DFT results

Crystal & Symmetry & Case & Method & Result \\
\hline
YWN$_3$ & P2$_1$/m, no. 11 & - & B3PW91 & computed band gap 2.71 eV \\
Cd$_2$SSe & P-4m2, no. 115 & +1.5% biaxial strain in the (110) plane & DFT (r2SCAN) & energy relative to the unstrained cell 1.423 meV/atom; mean in-plane stress, positive in tension 0.629 GPa \\
IrAgZn$_4$Si$_2$ & P-6m2, no. 187 & on the lattice of IrRhZn4Si2 & DFT (PBEsol) & density of states within about 0.2 eV of the Fermi level 0.253 states/eV per atom \\
In$_4$AlGaN$_6$ & Pm, no. 6 & - & hybrid DFT (HSE06) & volume 13.8 Å³/atom \\